wurtzite AlN, Na atom occupying an Al lattice site, charge +1, spin 3/2, about C3v symmetry, nucleus: Al with 4 N at 1.87 to 1.88 Å, 1.88 Å from the atom with the most spin, mean of 6 alike by PBEsol on HSE06 geometries -> quadrupole coupling constant CQ(²⁷Al) 2.93 MHz, spin density integrated over the atom's Voronoi cell 0.000 electrons